Within HSE06 (our DFT code, on a learned potential's structure, coarse mesh), a Σ11(332) grain boundary in Mo with substitutional O at the loose site and substitutional S at the tight site is found to have a grain boundary segregation energy per defect of -1.72 eV. Within HSE06 (VASP, on a learned potential's structure, coarse mesh), a Ru (10-15) grain boundary with interstitial S at site 3 and substitutional O at the loose site is found to have a grain boundary segregation energy per defect of -1.43 eV. a 2-fold supercell of the molybdenum Σ7(123) grain boundary with the atom at the tight site removed was studied in HSE06 (our DFT code, on a learned potential's structure, coarse mesh), where its grain boundary segregation energy per defect equals -1.81 eV and its boundary energy γ equals 3.008 J/m². Within r2SCAN (VASP, on a learned potential's structure, cutoff ev: 450, mesh ang: 32, semicore: True), a Σ7(123) grain boundary in Rh with H at interstitial site 1, S at interstitial site 3, substitutional H at the loose site and substitutional P at the tight site is found to have a grain boundary segregation energy per defect of -0.92 eV. a Σ19(331) grain boundary in Rh with O at interstitial site 1 was studied in r2SCAN (VASP, on a learned potential's structure, coarse mesh), where its grain boundary segregation energy per defect equals -1.53 eV. Within r²SCAN, a Σ27(115) CSL boundary in rhodium with an interstitial P atom in void 1 is found to have a grain boundary segregation energy per defect of -1.77 eV and a GB expansion e<sub>GB</sub> of 0.677 Å. Within r2SCAN (our DFT code, on a learned potential's structure, coarse mesh), a Σ5(310) grain boundary in Cu (structure 2) with C at interstitial site 2 is found to have a grain boundary segregation energy per defect of -0.14 eV. Within PET-MAD (a learned potential), the Ru (11-22) GB with interstitial S (site 1) and two Ru vacancies (loose and tight sites) is found to have a grain boundary segregation energy per defect of -1.01 eV and a GB expansion e<sub>GB</sub> of 1.15 Å. Within r2SCAN (our DFT code, grain ang: 15, mesh ang: 32, relaxed ang: 10), a Σ19(331) grain boundary in Co with N at interstitial site 1 is found to have a grain boundary segregation energy per defect of -0.83 eV. Cu Σ3(110) twist GB (form 2) with S_i (site 3) + Cu vacancy (tight site) was studied in r²SCAN, where its grain boundary segregation energy per defect equals -0.91 eV, its boundary energy γ equals 0.46 J/m², its GB expansion e<sub>GB</sub> equals 0.847 Å and its RA equals 0.609 fΩ m². Within PET-MAD (a learned potential), a Σ11(113) CSL boundary in Mo decorated with C in interstice 1 and S in interstice 3 and missing the Mo atom with the most free volume is found to have a grain boundary segregation energy per defect of -0.8 eV and a GB expansion e<sub>GB</sub> of 1.01 Å. the C-doped Ru (10-12) GB (model 2, dopants at interstitial site 3 and the open substitutional site) was studied in r²SCAN, where its grain boundary segregation energy per defect equals -0.12 eV, its boundary energy γ equals 1.36 J/m², its GB expansion e<sub>GB</sub> equals 0.475 Å and its RA equals 0.818 fΩ m². Within PET-MAD (a learned potential), a Σ5(310) boundary in Mo with S segregated interstitially at both position 1 and position 3 is found to have a grain boundary segregation energy per defect of -2.13 eV and a GB expansion e<sub>GB</sub> of 1.78 Å. Within LDA (VASP, on a learned potential's structure, mesh ang: 32), the (10-12) ruthenium grain boundary containing an interstitial oxygen impurity in cavity 1 is found to have a grain boundary segregation energy per defect of -2.14 eV and a boundary energy γ of -0.94 J/m². Within r2SCAN (our DFT code, on a learned potential's structure, mesh ang: 32), a Σ5(310) grain boundary in Mo with C in hole 1 and O in hole 2 and N for its tight atom is found to have a grain boundary segregation energy per defect of -1.75 eV. the Cu Σ3(112) GB with S (site 1) and O (site 2) interstitials plus substitutional O (small-volume site) was studied in r²SCAN, where its grain boundary segregation energy per defect equals -0.73 eV, its boundary energy γ equals -1.55 J/m², its GB expansion e<sub>GB</sub> equals 2.05 Å and its RA equals 1.879 fΩ m².